We ran LDA on wurtzite GaN with B on 8.33% of the cation sites ((0001) film at -1% biaxial strain, one quasi-random Ga44B4N48 cell) (remark: not checked against measurements) and found that its lattice parameter a is 3.070 Å and its c-axis lattice constant is 5.084 Å. We ran r²SCAN+rVV10 on polar orthorhombic (Pca21) Hf0.5Zr0.5O2 with Be on 9.38% of the cation sites and compensating vacancies on 4.69% of the O sites (unstressed, disorder represented by a single Zr15Hf14Be3O61 quasirandom cell) (remark: not checked against measurements) and found that its lattice parameter a is 5.231 Å, its cell length b is 5.005 Å and its c-axis lattice constant is 5.073 Å. When aluminum- and antimony-doped TiO2 anatase (1 Al and 1 Sb in place of titanium in 16 formula units) (most stable arrangement identified, unstressed, Pmm2 (No. 25), ideal anatase frame with a ≤ b) is calculated with LDA (remark: not checked against measurements), the lattice parameter a is 3.741 Å, the unit-cell dimension b is 3.743 Å, the c lattice parameter is 9.513 Å and the V_cell/Z is 33.30 Å³. When wurtzite-structure AlN containing 8.33 at.% strontium and 8.33 at.% tin relative to total cations (unstressed, disorder represented by a single Al40Sr4Sn4N48 quasirandom cell) is calculated with LDA (remark: not checked against measurements), the lattice parameter a is 3.186 Å and the c-axis lattice constant is 5.096 Å.